Task: estimate the DFT-r2SCAN result for Fe2Co5Ni3 (P3m1, #156).
Answer: mass density 8.890 g/cm³, average nearest-neighbor distance ⟨d_NN⟩ 2.469 Å, cell length a 2.478 Å, unit-cell edge length c 20.46 Å and average distance from the Fe site to its 12 nearest neighbors 2.508 Å

Task: estimate the MACE-MPA-0 (machine-learned potential) result for In2Al3NSb4 (R3m, #160).
Answer: ΔE_f 0.0 eV atom⁻¹

Task: estimate the DFT-PBEsol result for PtZn7 (Fm-3m, #225).
Answer: electronic density of states near the Fermi level (within about 0.2 eV) 0.228 states/eV per atom

Task: estimate the PET-OMat-S (machine-learned potential) result for CoPt6Sn (P4/mmm, #123) (+2% biaxial strain in the (001) plane).
Answer: E_strain 6.460 meV/atom and average in-plane stress (tensile positive) 3.204 GPa

Q: What does DD-RSH-CAM give for RbCdInI4Br2 (C2, #5) (+1.5% biaxial strain in the (001) plane, other dimensions held)?
A: The calculated E_g^dir is 4.135 eV.

Task: estimate the mBJ result for Cs2PbF2I4 (I4/mmm, #139).
Answer: average electron effective mass 0.84 m0

Task: estimate the rev-vdW-DF2 result for HfSnTe4 (P-3m1, #164) (at 8 GPa).
Answer: calculated VBM–CBM gap 0.0 eV

Task: estimate the DFT-HSE06 result for Cs3SeO4F (I4/mcm, #140).
Answer: calculated VBM–CBM gap 6.2 eV

Q: What does TPSS give for V4WIr5 (P4/mmm, #123)?
A: The V/N is 14 Å3/atom.

Q: What does DFT-HSE06 give for MnFe2Co4Pt2 (P3m1, #156) (remark: doubtful: the cells may be in different spin or electronic states, so their differences needn't come from the stated change)?
A: The electronic density of states near the Fermi level (within about 0.2 eV) is 0.325 states/eV per atom, the spin polarization near the Fermi level is -23.56 % and the largest single-site spin moment (m_max) is 3.667 μB.

Task: estimate the SevenNet-l3i5 (machine-learned potential) result for SnPtO4 (Cmmm, #65).
Answer: bulk modulus K 199 GPa

Q: What does DFT-PBEsol give for CoNi5 (P2/m, #10) (+1.5% biaxial strain in the (100) plane)?
A: The maximum first-shell bond length around cobalt is 2.477 Å and the lattice strain perpendicular to the (100) planes is -1.087 %.